We ran HSE on Pb substituting for Al (3-fold site) in YAl3C3 (space group P63/mmc) (1 in 18) (remark: doubtful: it includes the strain energy of another functional's geometry) and found that its substitution energy is 4.95 eV.
When Zr-site W in hexagonal Zr2NiZn3 (space group P6_3/mmc, hexagonal) (1 in 12) is calculated with AM05, the density of states within about 0.4 eV of the Fermi energy is 0.912 states/eV per atom.